Simulation summary

| Formula | Space group | Method | E_form [eV/atom] |
|---|---|---|---|
| Pb3CdTe4 | C2/m | r2SCAN meta-GGA | -0.47 |